Simulation summary

gallium nitride (GaN) (P63mc, no. 186), B4 structure, fully relaxed (pure) shear in the (0001)[2-1-10] system by DFT-r2SCAN -> d(Ga–N) of the most stretched bond at shear strain γ = 17.5% 1.991 Å, d(Ga–N) of the most stretched bond at shear strain γ = 21% 2.000 Å, d(Ga–N) of the most stretched bond at shear strain γ = 24.5% 2.013 Å, d(Ga–N) of the most stretched bond at shear strain γ = 28% 2.023 Å, d(Ga–N) of the most stretched bond at shear strain γ = 31.5% 2.035 Å, d(Ga–N) of the most stretched bond at shear strain γ = 35% 2.045 Å